Computed values

Compound; Case; Functional; Remark; Energy barrier relative to the adsorbed reactants [eV]; Saddle-point energy relative to the reactant asymptote [eV]; Transition-state energy relative to the adsorbed products [eV]; Effective barrier with desorption included (largest climb from any state to a later one along the reaction path) [eV]
α-cristobalite SiO2(101) with 4.9 single silanols per nm²; "reaction O-Ge(OMe)3* + Se(SiMe3)2 → O-Ge(OMe)2(Se(SiMe3))* + SiMe3(OMe) (ligand swap with a co-reactant; following O-H* + Ge(OMe)4 → O-Ge(OMe)3* + MeOH; the grafted Ge is bonded to one O of the surface), 1.63 nm² cell"; RPBE//r2SCAN+rVV10; not checked against measurements; 1.48; 1.86; 2.00; 1.86